Calculations on Mn3O5F (P-1, #2) with r²SCAN+U yield a DOS at the Fermi level of 0.12 per eV per atom.
With r²SCAN+U, we obtain for LaMoO4 (C2/c, #15) an elastic constant C46 of 2.6 GPa.
Calculations on HfRhPt2 (P4/mmm, #123) with DFT (r2SCAN) yield an elastic constant C11 of 373 GPa, an elastic constant C12 of 184 GPa, an elastic constant C13 of 190 GPa, an elastic constant C33 of 375 GPa, an elastic constant C44 of 145 GPa and an elastic constant C66 of 145 GPa.
Calculations on Y2SnCl8 (C2/m) with r²SCAN+rVV10 yield a hole eff. mass (27° from c) of 1.6 m_0, a mh* along b of 4.9 m_0 and an effective mass of holes in a direction inclined at 8° to [10−1] of 7.2 m_0.
Calculations on NbNi2Zn (Fm-3m) with DFT (r2SCAN) yield a compression modulus of 196 GPa.
Calculations on TaCo2Cu (P4/mmm, #123) with DFT (r2SCAN) yield a CIE L* of 82, an a* coordinate in CIELAB color space of 1, a CIELAB b* (+ yellow, − blue) of -1 and a chroma C* of 1.
Calculations on K2AgIrBr6 (R-3, #148) with r²SCAN+rVV10 shifted to the HSE06 gap yield a long-wavelength index of refraction of 2.18, an electronic dielectric constant of 4.74, a refractive index at 589 nm of 2.36, a long-wavelength birefringence of 0.013, a double refraction for 589 nm light of 0.004 and a direct absorption edge (α = 1 μm⁻¹) of 2.45 eV.
With DFT (r2SCAN), we obtain for Ag2RhIn (P4/mmm) a DOS at the Fermi level of 0.22 per eV per atom.
Calculations on LiBaTiF6 (C2/c) with r²SCAN+U yield a ΔE to next VB (same spin) of 0.00 eV.
Calculations on La3CuAg2 (P4/mmm, #123) with DFT (r2SCAN) yield a compression modulus of 54 GPa.
Calculations on UNi4Sn (F-43m, #216) with DFT (r2SCAN) yield a cell volume per atom of 14.4 Å³/atom.
With DFT (r2SCAN), we obtain for Ba2Au4Zn3Al (P-4m2, #115) an imaginary part of the interband dielectric function at 3 eV of 7.1 and an imaginary part of the interband dielectric function at 5 eV of 5.3.
With hybrid DFT (HSE06), we obtain for PmCmV2O8 (I-4m2, #119) (remark: 4f levels left out) a theoretical minimum direct band gap of 4.13 eV and a theoretical band gap in the presence of spin-orbit coupling of 3.52 eV.
With DFT (r2SCAN), we obtain for GaMoSbO6 (P42nm, #102) a principal EFG component Vzz at the Ga site of 2.53 ×10²¹ V/m², a ηQ(Ga) of 0.13, a magnitude of the Ga quadrupole coupling constant of 10.5 MHz, a highest ν_NQR(Ga) of 5.25 MHz, a principal EFG component Vzz at the Mo site of -15.6 ×10²¹ V/m² and a ηQ(Mo) of 0.64.
With DFT (r2SCAN), we obtain for CaAgAu2Zn4 (R-3m, #166) a volume-normalized absorption cross section of a small nanosphere in water (400–700 nm) of 22 μm²/μm³ and a volume-normalized absorption cross section of a small nanosphere in water (700–1350 nm) of 2.4 μm²/μm³.
Calculations on TaNb6Ir (Pm-3, #200) with DFT (r2SCAN) yield a principal EFG component Vzz at the Ta site of 0.00 ×10²¹ V/m², a principal EFG component Vzz at the Nb site of 11.5 ×10²¹ V/m², a ηQ(Nb) of 0.19, a magnitude of the Nb quadrupole coupling constant of 88.8 MHz, a highest ν_NQR(Nb) of 14.8 MHz and a principal EFG component Vzz at the Ir site of 0.00 ×10²¹ V/m².